DFT results

Q: What does r²SCAN give for MgCdZn2Se4 (I-4, no. 82)?
A: The bulk modulus is 57 GPa.

Q: What does revTPSS give for Ag5Zn4Al (P4/mmm, no. 123)?
A: The E_form is -0.07 eV atom⁻¹.

Q: What does r²SCAN give for a (1 1 0) slab of NdTh5 (P4/mmm, no. 123)?
A: The WF is 3.27 eV.

Q: What does r²SCAN give for CaGe3 (I4/mmm)?
A: The net magnetic moment μ is 0.00 Bohr magnetons per atom.

Task: estimate the r²SCAN+rVV10 result for NbMnSi (P-62m, no. 189).
Answer: max. atomic moment 2.79 μ_B, magnetic polarization J 0.00 T, magnitude of the spin polarization at the Fermi level 0.00 % and energy gain of the FM state over the most stable alternative spin configuration -85 meV per magnetic atom

Q: What does r²SCAN+rVV10 give for Gd3NCl6 (P-1, no. 2)?
A: The density is 4.89 g/cc, the energy relative to competing phases is 3 meV/atom and the cohesive energy per atom is 5.12 eV atom⁻¹.

Q: What does r²SCAN give for a (01-12) slab of delta-Ni2Al3 (P-3m1, no. 164) (NSP calculation)?
A: The WF is 4.76 eV.

Q: What does r²SCAN give for LuMnSn2 (C2/m)?
A: The net magnetic moment μ is 0.00 Bohr magnetons per atom.

Q: What does r²SCAN give for Tb2FeGa6 (Fm-3m)?
A: The shear modulus is 32 GPa and the E-modulus is 85 GPa.

Task: estimate the r²SCAN+rVV10 result for Tl2MnSiTe4 (I-42m, no. 121).
Answer: density 6.71 g/cc, energy relative to competing phases -17 meV/atom and cohesive energy per atom 3.21 eV atom⁻¹

Q: What does r²SCAN give for Mn3Ga4 (C2/m, no. 12) (remark: the magnetic order is undecided)?
A: The max. atomic moment is 3.47 μ_B, the magnetic polarization J is 0.00 T and the magnitude of the spin polarization at the Fermi level is 0.00 %.

Q: What does r²SCAN give for MnPdAs (P-62m, no. 189)?
A: The bulk modulus is 119 GPa.

Q: What does r²SCAN+rVV10 give for the (210) surface of Ra2GaSbS5 (Pnma)?
A: The E_surf is 0.43 J m⁻².

Q: What does r²SCAN give for Y3Ni6Al2 (Im-3m, no. 229)?
A: The net magnetic moment μ is 0.00 Bohr magnetons per atom.

Task: estimate the r²SCAN result for CaPbTi2O6 (Amm2).
Answer: shear modulus 51 GPa and E-modulus 130 GPa

Q: What does r²SCAN give for a (1 1 0) slab of B2 MgAu?
A: The WF is 4.10 eV.